Simulation summary

With r²SCAN, we obtain for carbon at an interstitial site in ScNi4Sn (F-43m) a C–host binding energy for a single guest atom of -1.56 eV, a relaxation volume of one C interstitial of 10.2 Å3 and a change in total magnetic moment of the cell on adding one C atom of 2.12 μ_B.